Hf1 N2 Sr1 (space group P4/nmm)
functional: r2SCANh
calculated min. direct gap: 2.63 eV
calculated SOC-corrected band gap: 2.56 eV
volumetric mass density: 7.35 g/cc
signed distance to the hull of all other phases (positive above): -95 meV/atom

Li2 Mg1 O2 (space group P42/nmc)
functional: HSE06
calculated min. direct gap: 5.83 eV
volumetric mass density: 2.42 g/cc
signed distance to the hull of all other phases (positive above): 85 meV/atom

Mg4 N4 Zr1 (space group P2/c)
functional: HSE06
calculated min. direct gap: 2.70 eV

Bi2 O3 (space group R-3c)
functional: HSE06
calculated min. direct gap: 3.69 eV
calculated SOC-corrected band gap: 2.99 eV
measured: Bi2 O3 (α, monoclinic, P21/c): band gap = 2.8 eV; Bi2 O3 (β, tetragonal, P-421c): band gap = 2.58 eV